Calculated properties

Compound, Functional, Distance to the nearest Ti atom (at its lowest site) [Å], Height above the clean surface's outermost atom (at its lowest site) [Å], Bader charge (at its lowest site) [e], Magnitude of its Hirshfeld spin moment (at its lowest site) [μB]
lone Pb adatom on Ti-terminated TiN(111) with nothing else adsorbed, rev-vdW-DF2, 2.95, 2.39, -0.50, 0.07